Simulation summary

According to DFT-r2SCAN, ZnPtTeO₆ (space group No. 163) has a √⟨u²⟩ per Cartesian component for Zn at 298 K of 0.085 angstrom, a √⟨u²⟩ per Cartesian component for Pt at 298 K of 0.054 angstrom, a √⟨u²⟩ per Cartesian component for Te at 298 K of 0.056 angstrom and a √⟨u²⟩ per Cartesian component for O at 298 K of 0.074 angstrom.

At the r2SCAN+rVV10 and HSE06 level, Mg₄MnTe₅ (space group No. 82) shows a maximum e33 over all directions of 0.15 C/m2, an effective d33 along the optimum direction of 4.2 pC/N, a largest shear piezoelectric strain coefficient of 7.2 pC/N, an absolute hydrostatic piezoelectric constant dh of 0.0 pC/N, a highest longitudinal piezoelectric coefficient g of 62.9 mV m/N and a (k_t²)_max of 0.5 %.

At the DFT-r2SCAN level, CdSb₂O₆ (space group No. 162) shows a centre of the most intense infrared absorption band of 525 cm⁻¹, an integrated intensity of the strongest infrared absorption band of 2792 km/mol, an IR intensity summed over all modes of 5580 km/mol and a highest polar longitudinal optical phonon frequency of 698 cm⁻¹.

At the r2SCAN with spin–orbit coupling level, conduction electrons in Ba(OH)Br·2H₂O (space group No. 129) shows a S (900 K, doping 1e+18 cm⁻³) of -603 uV/K, a S (900 K, doping 1e+19 cm⁻³) of -405 uV/K, a S (900 K, doping 1e+20 cm⁻³) of -212 uV/K and a S (900 K, doping 1e+21 cm⁻³) of -58 uV/K.

At the DFT-HSE06 level, dittmarite-type NH₄NiPO₄·H₂O shows a clamped-ion dielectric permittivity ε(∞) of 2.66, an index of refraction of 1.63, a linear birefringence of 0.053, a normal-incidence reflectivity from ε∞ of 0.057 and an optical polarizability of 9.66 Å³ per formula unit.

At the DFT-r2SCAN level, KEuPdO₃ (space group No. 12) (at a temperature of 300 K) shows a phononic part of the thermal conductivity for heat flow along the crystallographic a axis of 4.3 W/(m K), a lattice thermal conductivity along [010] of 4.5 W/(m K) and a lattice thermal conductivity κl in the c direction of 1.4 W/(m K).

At the r2SCAN with spin–orbit coupling level, Ag₂Ga₂Te₃S (space group No. 5) (remark: The undoped crystal's own electrons and holes change the coefficient by 10 μV/K or more up to 10¹⁸ per cm³ at 900 K, and the second set's often at heavier doping and lower temperature too. Those values hang on the gap, and on giving electrons and holes the same relaxation time. r2SCAN usually makes a gap too narrow. HSE06 gives these bands a gap of 1.32 eV) shows an undoped electrical conductivity over relaxation time along the best-conducting direction at 600 K of 0.00072 ×10¹⁸ per Ω m s, an undoped electrical conductivity over relaxation time along the best-conducting direction at 900 K of 0.024 ×10¹⁸ per Ω m s, an intrinsic conductivity per relaxation time σ/τ at 600 K along the second most conductive axis of 0.00062 ×10¹⁸ per Ω m s, an intrinsic conductivity per relaxation time σ/τ at 900 K along the second most conductive axis of 0.020 ×10¹⁸ per Ω m s, an undoped electrical conductivity over relaxation time along the third principal axis at 600 K of 0.00058 ×10¹⁸ per Ω m s and an undoped electrical conductivity over relaxation time along the third principal axis at 900 K of 0.019 ×10¹⁸ per Ω m s.

At the r2SCAN+rVV10 level, Ba₃AlAs₃ (space group No. 64) (at a temperature of 600 K) shows a phononic part of the thermal conductivity for heat flow along the crystallographic a axis of 0.63 W/(m K), a lattice thermal conductivity along [010] of 0.61 W/(m K) and a lattice thermal conductivity κl in the c direction of 0.66 W/(m K).

According to r2SCAN+U and HSE06, Rb₂CrF₆ (space group No. 225) has a centre of the most intense infrared absorption band of 609 cm⁻¹, an integrated intensity of the strongest infrared absorption band of 1500 km/mol, an IR intensity summed over all modes of 1868 km/mol and a highest polar longitudinal optical phonon frequency of 673 cm⁻¹.

According to DFT-r2SCAN, cristobalite-type boron arsenate has a mean vibrational wavenumber of the B sublattice of 824 cm⁻¹, a mean vibrational wavenumber of the As sublattice of 340 cm⁻¹ and a mean vibrational wavenumber of the O sublattice of 547 cm⁻¹.

According to r2SCAN with spin–orbit coupling, dysprosium oxytelluride (Dy₂O₂Te) (space group No. 139) has an equilibrium electron-hole pair density of the undoped crystal at 900 K of 6.5e+16 per cm³.

According to DFT-r2SCAN, Nb₂Rh₂GaSb (space group No. 122) has an elastic stiffness C11 of 256 GPa, an elastic stiffness C12 of 136 GPa, an elastic stiffness C13 of 135 GPa, an elastic stiffness C33 of 252 GPa, an elastic stiffness C44 of 80.1 GPa and an elastic stiffness C66 of 81.4 GPa.

According to DFT-r2SCAN, BaTiSi3O9 (space group P-6c2) (remark: signs depend on the cell's orientation) has a SHG tensor component d22 of 1.00 pm/V.

According to DFT-r2SCAN, β-V₃S has a minimum vanadium–sulfur bond distance d_min of 2.35 angstrom.

According to r2SCAN with spin–orbit coupling, SrLa₂Ta₂N₆ (space group No. 139) (remark: The undoped crystal's own electrons and holes change the coefficient by 10 μV/K or more up to 10¹⁹ per cm³ at 600 K and up to 10²⁰ at 900 K, and the second set's often at heavier doping and lower temperature too. Those values, of which some even have their sign reversed, hang on the gap, and on giving electrons and holes the same relaxation time. r2SCAN usually makes a gap too narrow. HSE06 gives these bands a gap of 0.85 eV) has an intrinsic conductivity normalised by the relaxation time τ at 300 K of 0.0042 ×10¹⁸ per Ω m s, an intrinsic conductivity normalised by the relaxation time τ at 600 K of 0.31 ×10¹⁸ per Ω m s and an intrinsic conductivity normalised by the relaxation time τ at 900 K of 1.6 ×10¹⁸ per Ω m s.

At the DFT-r2SCAN level, SrAgF4 (space group I4/mcm) shows a calculated minimum direct band gap of 1.44 eV.